[DFT-r2SCAN] SrRhZnGa [R3m]: number of 4d electrons per rhodium atom in filled states = 8.7, Rh 4d-band center vs. E_F (occupied states) = -2.24 eV, number of 3d electrons per zinc atom in filled states = 10, Zn 3d-band center vs. E_F (occupied states) = -7.50 eV, number of 4s electrons per gallium atom in filled states = 1.4, Ga 4s-band center vs. E_F (occupied states) = -6.84 eV
[r2SCAN+rVV10] TaSiSe [P4/nmm]: plasma frequency ω_p = 3.80 eV, root-mean-square Fermi velocity = 5.17 ×10⁵ m/s, λ × ρ_0 = 18.6 ×10⁻¹⁶ Ω m², minimum plasma frequency = 1.80 eV, maximum Drude plasma frequency = 4.47 eV, ρλ product along the best axis = 13.3 ×10⁻¹⁶ Ω m²
[r2SCAN+U+rVV10] KTl2MnCl6 [P-1]: depth of the opposite-spin VBM below the overall VBM = 0.09 eV, opposite-spin conduction band edge above the CBM = 2.43 eV
[DFT-r2SCAN] BaSbO3 [C2/m]: average volume per atom = 15.3 Å3/atom
[r2SCAN+rVV10] Tl3ErSc2Se6 [C2/m]: energy spacing of the two uppermost valence bands = 0.96 eV
[r2SCAN+rVV10] C12H14N2O3 [P-1]: number of 2p electrons per nitrogen atom in filled states = 2.6, occupied N 2p band center relative to the valence band maximum = -6.24 eV
[r2SCAN+rVV10] Cs3Ca2I7 [I4/mmm]: formation energy relative to the convex hull = 25 meV per atom, cohesion energy = 3.24 eV atom⁻¹, density = 3.95 g/cm³, heat of formation with spin-orbit effects included = -1.808 eV atom⁻¹
[DFT-r2SCAN] Fe6RhIr5 [Cmmm]: N(E_F) including spin-orbit coupling = 0.28 per eV per atom, atomization energy per atom with SOC = 5.60 eV atom⁻¹
[r2SCAN+rVV10] KAtBr2 [R-3m]: At–Br nearest-neighbor distance = 2.79 Å, K–Br nearest-neighbor distance = 3.25 Å
[r2SCAN+rVV10] C15HF11N2O2 [Cmc2_1]: EFG tensor eigenvalue V_zz for H = 2.57 ×10²¹ V/m², EFG asymmetry parameter η at the H site = 0.01, magnitude of e²qQ/h at the H site = 0.178 MHz, highest ν_NQR(H) = 0.134 MHz, EFG tensor eigenvalue V_zz for O = -14.9 ×10²¹ V/m², EFG asymmetry parameter η at the O site = 0.02
[r2SCAN+U+rVV10] Cs3Cr2I9 [P6_3/mmc]: average volume of cesium atoms by Bader partitioning = 39.3 Å^3, average volume of chromium atoms by Bader partitioning = 11.7 Å^3, average volume of iodine atoms by Bader partitioning = 46.7 Å^3
[r2SCAN with spin–orbit coupling] RbCdScS3 [P21/m]: SOC-induced valence-band spin splitting = 0.00 meV, linear spin-splitting coefficient for holes = 0.00 eV Å, spin-orbit-induced spin splitting in the conduction band = 0.00 meV, spin-splitting parameter α of the conduction band = 0.00 eV Å
[r2SCAN+rVV10] ordered La2Br2.5Cl0.5 [C2/m]: number of 3p electrons per chlorine atom in filled states = 4.9, Cl 3p-band center vs. E_F (occupied states) = -7.74 eV
[r2SCAN+rVV10 shifted to the HSE06 gap] Ra2IBrF2 [P4mm]: n_∞ = 1.83, clamped-ion dielectric permittivity ε(∞) = 3.34, refractive index at 589 nm = 1.86, Δn (long-wavelength limit) = 0.012, refractive-index anisotropy at 589 nm = 0.013, Abbe number (ν_d) = 38
[DFT-r2SCAN] YMg9Pd3 [C2/m]: average volume of yttrium atoms by Bader partitioning = 20.4 Å^3, average volume of magnesium atoms by Bader partitioning = 10.2 Å^3, average volume of palladium atoms by Bader partitioning = 48.9 Å^3
[DFT-r2SCAN] Co2Pd9Au [P4/mmm]: average volume per atom = 14.7 Å3/atom